| Crystal | Symmetry | Functional | Resistivity times mean free path along worst axis [×10⁻¹⁶ Ω m²] | Spin polarisation of current [%] |
|---|---|---|---|---|
| Zr2CoRu | P4/mmm | DFT (r2SCAN) | 12.5 | 22 |